Calculated properties

| Crystal | Method | Remark | Energy at the lower step edge relative to the terrace [eV] |
|---|---|---|---|
| isolated Ag adatom at the B-type step (triangular microfacet) on Hf(0001) | r2SCAN+rVV10 | the slab's magnetism may be an artefact | -0.335 |
| Ru monomer at an A step (square microfacet) on Ru(0001), with Mn at every third edge site | RPBE | the added element's arrangement is assumed | -0.952 |